Simulation summary

| compound | case | method | remark | charge state stable throughout the band gap of In₀.₅Ga₀.₅As [e] |
|---|---|---|---|---|
| As dangling bond (backed by one Al, one Ga and one In) with O in place of the As near the interface of Al2O3 on As-terminated In0.5Ga0.5As(001) | 1.1 Å into the In0.5Ga0.5As from interface 1, the upper As-terminated (001) face of In0.5Ga0.5As against Al2O3 | HSE06 | one site in one model; shallow levels aren't counted | 0.00 |